DFT results

According to PET-OMAD-S (machine-learned potential), the neutral Nb_Ta defect (site 2 of 2) in ordered Ta0.5Nb0.5N (Pmm2, #25) (vs. pure elements, 24 atoms/cell) has a formation energy of 0.0 eV.
At the r²SCAN level, the neutral N_i defect in GaAl5N3As3 (P3m1, #156) (vs. pure elements, 48 atoms/cell) shows a formation energy of 2.7 eV.
At the PET-MAD-S 1.6 (machine-learned potential) level, the neutral Ir_Au defect in IrAuAg2 (Pmm2, #25) (vs. pure elements, 32 atoms/cell) shows a formation energy of 0.5 eV.
At the MACE-MPA-0 (machine-learned potential) level, the neutral V_Sr defect in SrHfCu2Sb4 (P4mm, #99) (vs. pure elements, 32 atoms/cell) shows a formation energy of 2.7 eV.
At the PET-OMat-S+D3(BJ) (machine-learned potential) level, the neutral V_Cd defect in CdMnS2 (R3m, #160) (vs. pure elements, 28 atoms/cell) shows a formation energy of 2.3 eV.
At the PBEsol level, the neutral As_In defect in indium(III) arsenide (In-rich limit, 32-atom supercell) shows a formation energy of 2.1 eV.
At the PBE level, a neutral Ca-on-Mg antisite in CaMg2As2 (P-3m1) (30-atom cell, from the pure elements) shows a formation energy of -0.2 eV.
At the SevenNet-0+D3(BJ) (machine-learned potential) level, a neutral Te vacancy (next to 3 In) in InSbSeTe2 (R3m) (35-atom cell, from the pure elements) shows a formation energy of 0.7 eV.
At the LDA level, the neutral V_Si defect (site 3 of 6) in ordered Si0.5Ge0.5 (P1, #1) (Si-rich limit, 24-atom supercell) (remark: doubtful: it includes the strain energy of another functional's geometry) shows a formation energy of 2.9 eV.
At the MACE-MPA-0 (machine-learned potential) level, the neutral H_i defect in ordered GaP0.5As0.5 (Cm, #8) (-0.75% biaxial strain in the (11-20) plane (cubic {110}), 36-atom supercell, referenced to the pure elements) shows a formation energy of 1.1 eV.
According to optB88-vdW, a neutral Pt-on-Pd antisite in PtPdGe2 (P21) (32-atom cell, from the pure elements) (remark: doubtful: it includes the strain energy of another functional's geometry) has a formation energy of 0.1 eV.
According to MACE-MPA-0 (machine-learned potential), the neutral V_P defect in Ga2Al2PSb3 (R3m, #160) (vs. pure elements, 32 atoms/cell) has a formation energy of 1.9 eV.
At the PBEsol level, the neutral V_O defect in a sheet of stannous oxide (O-rich limit, 36-atom supercell) shows a formation energy of 4.1 eV.
According to MACE-MPA-0 (machine-learned potential), the neutral N_i defect in ditungsten boride (I4/mcm, #140) (W-rich limit, 24-atom supercell) has a formation energy of 1.7 eV.
At the TPSS level, a neutral Se-on-S antisite (site 2 of 2) in SeS (C2) (24-atom cell, S-rich) (remark: doubtful: it includes the strain energy of another functional's geometry) shows a formation energy of -0.3 eV.
According to r²SCAN, the neutral B_i defect in LaYCu2Sb4 (P4mm, #99) (vs. pure elements, 32 atoms/cell) (remark: doubtful: it includes the strain energy of another functional's geometry) has a formation energy of 2.6 eV.
At the PBEsol+D3(BJ) level, a neutral Ga-on-In antisite in InGaAl2O6 (R3) (40-atom cell, from the pure elements) (remark: doubtful: it includes the strain energy of another functional's geometry) shows a formation energy of -0.5 eV.
According to PET-OMAD-S (machine-learned potential), the neutral V_As defect (4-fold site) in Zn4ZrP2As2 (P4/mmm, #123) (vs. pure elements, 36 atoms/cell) has a formation energy of 2.7 eV.
At the PBEsol level, the neutral V_Si defect in silicon dioxide (Ima2, #46) (Si-rich limit, 36-atom supercell) shows a formation energy of 16.4 eV.
According to PET-MAD-S 1.6 (machine-learned potential), a neutral Ti vacancy in Ti2CN (R-3m) (28-atom cell, from the pure elements) has a formation energy of 6.3 eV.
At the SevenNet-0+D3(BJ) (machine-learned potential) level, the neutral V_Bi defect in bismuth oxysulfide (Fmmm, #69) (vs. pure elements, 25 atoms/cell) shows a formation energy of 4.9 eV.
At the PBE level, the neutral V_Al defect (site 1 of 2) in InGaAlN3 (P3m1, #156) (vs. pure elements, 36 atoms/cell) (remark: doubtful) shows a formation energy of 8.2 eV.
According to PET-OMAD-S (machine-learned potential), the neutral V_Hf defect in SrHfRu2Si2 (P4mm, #99) (vs. pure elements, 24 atoms/cell) has a formation energy of 1.6 eV.
According to PET-OMAD-S (machine-learned potential), the neutral N_i defect in Pt7Cu (Fm-3m, #225) (Pt-rich limit, 32-atom supercell) has a formation energy of 2.3 eV.